Computed values

Calculations on Hf2TiMnAl3 (space group P6mm, #183) with DFT (LDA) yield a density of states within about 0.4 eV of the Fermi level of 0.822 states/eV per atom, a spin polarisation near the Fermi level of 12.70 % and a largest spin moment on one atom of 1.910 μB.

With DFT-r2SCAN, we obtain for Al2InSe2S2 (space group Cm, #8) a density of states within about 0.4 eV of the Fermi level of 0.211 states/eV per atom and a highest zone-centre vibration of the computed cell of 339.5 cm⁻¹.

With DFT-r2SCAN, we obtain for HfNb3Mo2N6 (space group P3m1, #156) a density of states within about 0.4 eV of the Fermi level of 0.403 states/eV per atom.

Calculations on HgGaAsTe (space group Cm, #8) with mBEEF yield a density of states within about 0.4 eV of the Fermi level of 0.087 states/eV per atom.

With DFT-HSE06, we obtain for SrZn2Si2N (space group Fmmm, #69) a density of states within about 0.4 eV of the Fermi level of 0.172 states/eV per atom and a highest zone-centre vibration of the computed cell of 1050 cm⁻¹.

With DFT-r2SCAN, we obtain for FePb (space group Cmmm, #65) a density of states within about 0.4 eV of the Fermi level of 0.552 states/eV per atom, a spin polarisation near the Fermi level of -25.41 %, a highest zone-centre vibration of the computed cell of 224.6 cm⁻¹ and a largest spin moment on one atom of 2.872 μB.

With optB88-vdW, we obtain for Mn2AlSi (space group Immm, #71) a density of states within about 0.4 eV of the Fermi level of 0.628 states/eV per atom, a spin polarisation near the Fermi level of -40.64 % and a largest spin moment on one atom of 1.928 μB.

Calculations on NbMo2In9 (space group Fmmm, #69) with WC yield a density of states within about 0.4 eV of the Fermi level of 0.454 states/eV per atom, a spin polarisation near the Fermi level of 19.47 % and a largest spin moment on one atom of 0.778 μB.

With HSEsol, we obtain for V2Te (space group P4/nmm, #129) a density of states within about 0.4 eV of the Fermi level of 0.561 states/eV per atom.

Calculations on L11 PdAg (space group R-3m, #166) with DFT-PBEsol yield a density of states within about 0.4 eV of the Fermi level of 0.952 states/eV per atom and a highest zone-centre vibration of the computed cell of 190.2 cm⁻¹.

Calculations on La2Ni8PtSi (space group Immm) with DFT-HSE06 yield a density of states within about 0.4 eV of the Fermi level of 0.438 states/eV per atom.

Calculations on ZrW2N3 (space group R32) with DFT-PBEsol yield a density of states within about 0.4 eV of the Fermi level of 0.349 states/eV per atom, a shear modulus (Hill average) of 200.1 GPa, a Young's modulus (Hill average) of 504.8 GPa, an elastic constant C11 of 618.4 GPa, an elastic constant C12 of 195.3 GPa and an elastic constant C13 of 201.4 GPa.

With PBEsol+SOC, we obtain for Hf3WO8 (space group Immm, #71) a density of states within about 0.4 eV of the Fermi level of 0.445 states/eV per atom.

Calculations on SnP (space group Cm, #8) with DFT-r2SCAN yield a density of states within about 0.4 eV of the Fermi level of 0.068 states/eV per atom.

Calculations on V3Mo3Ni2 (space group R32) with DFT-PBEsol yield a density of states within about 0.4 eV of the Fermi level of 1.249 states/eV per atom, a spin polarisation near the Fermi level of 0.80 %, a shear modulus (Hill average) of 107.3 GPa, a Young's modulus (Hill average) of 280.5 GPa, a highest zone-centre vibration of the computed cell of 312.1 cm⁻¹ and a largest spin moment on one atom of 0.070 μB.

Calculations on SnGeC (space group F222, #22) with DFT-PBEsol yield a density of states within about 0.4 eV of the Fermi level of 0.368 states/eV per atom and a highest zone-centre vibration of the computed cell of 640.9 cm⁻¹.